Computed values

According to DFT (r2SCAN), tetragonal CsNiRhGe2 (space group I-4m2) has a total magnetic moment per atom of 0.00 μ_B/atom.